PBEsol ΔSCF on r²SCAN geometries run on rhombohedral lanthanum aluminum oxide, (Hf_Al + Mg_Al) complex, charge 0, atom: Mg with 6 O at 1.95 to 2.01 Å, part of the defect (remark: such values missed their lab check, which had only other elements; the frozen core may make Mg's shifts 10 to 20% too large) finished: Mg 2p core-level binding energy shift relative to substitutional Mg on the Al site in charge state -1 = 0.03 eV
HSE06 ΔSCF on r²SCAN geometries run on beta-trisilicon tetranitride, (Mg_Si + Mg_Si) complex, charge -2, atom: Mg with 4 N at 1.92 to 2.04 Å, part of the defect (remark: such values missed their lab check, which had only other elements; the frozen core may make Mg's shifts 10 to 20% too large) finished: Mg 2p core-level binding energy shift relative to substitutional Mg on the Si site in charge state -2 = 0.57 eV
HSE06 ΔSCF on r²SCAN geometries run on indium(III) phosphide, (Mg_In + Se_P) complex, charge 0, atom: Mg with 3 P at 2.49 Å and 1 Se at 2.63 Å, part of the defect (remark: such values missed their lab check, which had only other elements; one k-point can split like atoms by about 0.3 eV; the frozen core may make Mg's shifts 10 to 20% too large) finished: Mg 2p core-level binding energy shift relative to substitutional Mg on the In site in charge state -1 = 0.61 eV